Simulation summary

## Ni2Nb2Si3Ge (P4mm)
DFT-PBEsol results
remark: doubtful: the cell is unstable against strain in DFT
second-order elastic constant C$_{11}$: 147.8 GPa
second-order elastic constant C$_{12}$: 219.2 GPa
second-order elastic constant C$_{13}$: 161.6 GPa
second-order elastic constant C$_{33}$: 204.0 GPa
second-order elastic constant C$_{44}$: 29.69 GPa

## Ag$_{2}$SiO$_{3}$ (silver metasilicate) (P2$_{1}$2$_{1}$2$_{1}$, #19), -0.8% [010] uniaxial strain
MACE-MPA-0+D3(BJ) (machine-learned potential) results
strain-induced change in total energy: 0.094 meV per atom
uniaxial stress (tension positive): -0.268 GPa

## AlPt$_{2}$Ti (Fm$\bar{3}$m, #225)
HSE12s results
density of states within about 0.2 eV of the Fermi energy: 0.586 states/eV per atom
⟨v$_{F}$⟩: 5.366 10⁵ m/s

## Zr2Fe8SiGe3 (Amm2), spins ferromagnetic
HISS results
theoretical band gap E$_{g}$: 0.00 eV

## SiTi$_{3}$ (Fm$\bar{3}$m, #225)
AM05+SOC results
density of states within about 0.2 eV of the Fermi energy: 1.175 states/eV per atom
maximum site-projected spin moment: 0.713 μB
maximum on-site orbital magnetic moment (absolute value): 0.012 μB

## BaSrCa4P2As2 (I4mm)
DFT-r2SCAN results
CBM effective mass: 0.33 m₀

## C$_{4}$H$_{10}$Se (P2$_{1}$, #4), 1 GPa
r²SCAN+D3(BJ) results
remark: without LO-TO splitting
highest Γ-point phonon frequency: 3136 cm⁻¹

## AgIr$_{4}$Ta$_{3}$ (P4/mmm, #123)
DFT-r2SCAN results
density of states within about 0.2 eV of the Fermi energy: 0.737 states/eV per atom

## O$_{6}$PtSc$_{2}$Sn (R3, #146)
DFT-HSE06 results
theoretical band gap E$_{g}$: 0.00 eV

## BiSe2 (P-1), at 3 GPa
r²SCAN+D3(BJ) results
theoretical smallest direct gap: 0.687 eV

## CdCu$_{7}$O$_{8}$ (P3m1, #156), (0001) in-plane biaxial strain of -0.5%
PET-OMat-S (machine-learned potential) results
mean atomic volume: 12.1 Å³ per atom

## HgS$_{2}$Se$_{3}$Zn$_{4}$ (R3m, #160)
DFT-r2SCAN results
ΔE$_{f}$: -0.74 eV atom⁻¹